crystal, symmetry, case, method, remark, electron effective mass [m_e]
PbTlSeBr, R3m, -, MVS, -, 0.44
monoclinic Cu₂SiS₃, -, -, PBEsol, -, 0.21
scheelite-type CaMoO4, I41/a, -, SG4, -, 2.61
Sr₂SiGeO₆, P4/mmm, periodic 1/1 multilayer, BEEF-vdW, -, 0.20
ordered Si₀.₅Ge₀.₅O₂, I-4, periodic 3/3 multilayer, MS0, -, 0.69
CuAgSc₂S₄, I-4, periodic 1/1 multilayer, PBEsol, -, 0.88
TlRbLi2Te2, P4mm, -, PBEsol, doubtful, 0.39
CaMgGeSiN₄, P1, periodic 2/2 multilayer, WC, -, 0.31
ScSF, P4/nmm, -, HISS+SOC, -, 0.43
ScAlN2, Pmc21, -, LDA, -, 0.64
HfGeO₄, I4₁/amd, -, PBEsol, -, 0.45
Zn₂Cd₂S₂SeTe, C2, periodic 1/1 multilayer, PBEsol, -, 0.10
SbTeSe, C2/m, -, WC, doubtful: the gap is so narrow that the bands may be inverted, 0.15
Hf₂Au₂InGa, R3m, periodic 1/1 multilayer, LDA, -, 0.34
KBaSb, P6₃/mmc, -, vdW-DF-C09, -, 0.25
BaSrCa4SeTe5, C2/m, 2 + 2 superlattice, r2SCAN, doubtful, 0.38
3R-AgAlO₂, -, -, LDA, -, 0.49
Sr₃MgSe₄, P4/mmm, -, WC, -, 0.20
BaHOBr, P6₃mc, -, optPBE-vdW, -, 0.38
ScNbO₄, P2₁2₁2, -, PBEsol, -, 1.92
BeHgSiGeAs4, I-4, 1 + 1 superlattice, r2SCAN, -, 0.23
Sr₄BiSbBr₂, P2/m, periodic 1/1 multilayer, mBEEF, doubtful, 0.29
ordered Ba₀.₅Sr₀.₅C₂, Cm, periodic 1/1 multilayer, LDA, -, 0.54
Na₂SrCaSb₂, P-4m2, periodic 2/2 multilayer, PBEsol, doubtful, 0.60
CdHgZn4Se2Te4, C222, 1 + 1 superlattice, HISS, -, 0.09
Zn₂HfSnO₆, R3, periodic 1/1 multilayer, optB88-vdW, -, 0.30
SnGeS2, Pmc21, 1 + 1 superlattice, r2SCAN+rVV10, -, 0.35
Ag2ScAlO4, P2/c, 2 + 2 superlattice, PBEsol, -, 0.53
ZrTiCl4Br4, P-1, 2 + 2 superlattice, rev-vdW-DF2, doubtful, 7.70
HfAuGa, F-43m, -, PBEsol, -, 0.36
Sr₂Sb₂O₄BrCl, Pm, periodic 1/1 multilayer, PBEsol, -, 0.91
CsNaZn₂AsP, P4mm, periodic 1/1 multilayer, mTASK, -, 0.24